First-principles data

CuO6Y3 (P-1, triclinic) (temperature: 300, grain: 10) was studied in hybrid DFT (HSE06), where its c-axis κ_l at T = 300 K obtained by solving the BTE at the HSE06 level equals 5.80 W/m-K.
Cu4Li5S12V3 (P222, orthorhombic) (temperature: 300) was studied in hybrid DFT (HSE06), where its c-axis κ_l at T = 300 K obtained by solving the BTE at the HSE06 level equals 6.51 W/m-K.
Within hybrid DFT (HSE06), O5SbTa (Cc, monoclinic) (temperature: 300) is found to have a c-axis κ_l at T = 300 K obtained by solving the BTE at the HSE06 level of 17.92 W/m-K.
Within hybrid DFT (HSE06), NiPdO2 (Pmmm) (temperature: 300) is found to have a c-axis κ_l at T = 300 K obtained by solving the BTE at the HSE06 level of 104.48 W/m-K and an increase in lattice thermal conductivity on isotopic purification at 300 K (HSE06) of 15.4 %.
AlAsMgSe (Pmm2, orthorhombic) (temperature: 300) was studied in hybrid DFT (HSE06), where its c-axis κ_l at T = 300 K obtained by solving the BTE at the HSE06 level equals 15.92 W/m-K.
Within hybrid DFT (HSE06), gamma-BLiO2 (temperature: 300, grain: 20) is found to have a c-axis κ_l at T = 300 K obtained by solving the BTE at the HSE06 level of 38.21 W/m-K.
Within hybrid DFT (HSE06), O2Pr2S (P-3m1, trigonal) (temperature: 300) is found to have a c-axis κ_l at T = 300 K obtained by solving the BTE at the HSE06 level of 9.78 W/m-K.
Within hybrid DFT (HSE06), LiVRuSi (F-43m) (temperature: 300) is found to have a c-axis κ_l at T = 300 K obtained by solving the BTE at the HSE06 level of 35.38 W/m-K and an increase in lattice thermal conductivity on isotopic purification at 300 K (HSE06) of 12.1 %.
Within hybrid DFT (HSE06), dolomite-type B2MgO6Sn (temperature: 300, grain: 20) is found to have a c-axis κ_l at T = 300 K obtained by solving the BTE at the HSE06 level of 10.93 W/m-K.
zinc-blende GaN (temperature: 300, grain: 2) was studied in hybrid DFT (HSE06), where its c-axis κ_l at T = 300 K obtained by solving the BTE at the HSE06 level equals 226.42 W/m-K. When GaN (P63mc) is measured, the thermal conductivity is 2 W/(cm K) (single crystal, 1e+18 carriers per cm³, along c, 298 K, n-type, laser flash).
InRbTe2 (I4/mcm, tetragonal) (temperature: 300) was studied in hybrid DFT (HSE06), where its c-axis κ_l at T = 300 K obtained by solving the BTE at the HSE06 level equals 1.88 W/m-K.
Within hybrid DFT (HSE06), BBrMg2N2 (P-6m2, hexagonal) (temperature: 300) is found to have a c-axis κ_l at T = 300 K obtained by solving the BTE at the HSE06 level of 5.12 W/m-K.
chalcopyrite N2SiZn (temperature: 300) was studied in hybrid DFT (HSE06), where its c-axis κ_l at T = 300 K obtained by solving the BTE at the HSE06 level equals 56.89 W/m-K.
Within hybrid DFT (HSE06), ZnHfN2 (P3m1) (temperature: 300) is found to have a c-axis κ_l at T = 300 K obtained by solving the BTE at the HSE06 level of 8.76 W/m-K.
Within hybrid DFT (HSE06), Al2ReSi (P4_2/mnm, tetragonal) (temperature: 300) is found to have a c-axis κ_l at T = 300 K obtained by solving the BTE at the HSE06 level of 12.32 W/m-K and an increase in lattice thermal conductivity on isotopic purification at 300 K (HSE06) of 0.8 %.
ScIn(PO4)2 (I-4m2) (temperature: 300) was studied in hybrid DFT (HSE06), where its c-axis κ_l at T = 300 K obtained by solving the BTE at the HSE06 level equals 9.03 W/m-K.
GaSb (temperature: 300) was studied in hybrid DFT (HSE06), where its c-axis κ_l at T = 300 K obtained by solving the BTE at the HSE06 level equals 39.16 W/m-K. In experiments on GaSb (F-43m), the thermal conductivity is 0.35 W/(cm K) (cubic, 298 K).
Within hybrid DFT (HSE06), Cs2RbGaOS2 (P21/c) (temperature: 300) is found to have a c-axis κ_l at T = 300 K obtained by solving the BTE at the HSE06 level of 0.37 W/m-K.
chalcopyrite ZnSnN2 (I-42d) (temperature: 300) was studied in hybrid DFT (HSE06), where its c-axis κ_l at T = 300 K obtained by solving the BTE at the HSE06 level equals 51.93 W/m-K.
HgBe5I12 (C2) (temperature: 300) was studied in hybrid DFT (HSE06), where its c-axis κ_l at T = 300 K obtained by solving the BTE at the HSE06 level equals 0.26 W/m-K.
Within hybrid DFT (HSE06), AlSbTeZn (R3m, rhombohedral) (temperature: 300) is found to have a c-axis κ_l at T = 300 K obtained by solving the BTE at the HSE06 level of 14.34 W/m-K and an increase in lattice thermal conductivity on isotopic purification at 300 K (HSE06) of 3.9 %.
Ga2Te5 (I4/m, tetragonal) (temperature: 300) was studied in HSE06+D3, where its c-axis κ_l at T = 300 K obtained by solving the BTE at the HSE06 level equals 3.80 W/m-K.
Within hybrid DFT (HSE06), BePtS2 (P-4m2) (temperature: 300) is found to have a c-axis κ_l at T = 300 K obtained by solving the BTE at the HSE06 level of 19.44 W/m-K.
Within hybrid DFT (HSE06), Mg2SnO4 (Pbam) (temperature: 300) is found to have a c-axis κ_l at T = 300 K obtained by solving the BTE at the HSE06 level of 12.08 W/m-K.